V3Nb6O11 in P-3m1 was studied in r2SCAN+U, where its bulk modulus equals 101 GPa.